First-principles data

Compound, Space group, Case, Functional, Remark, Reciprocal of the direction-averaged inverse hole effective mass [m_e]
Ga4SeS3, P3m1, +0.75% biaxial strain in the (0001) plane, DFT (PBE), -, 0.330
Ca2OF2, "Cmmm, #65", -, GLLB-SC, doubtful, 3.454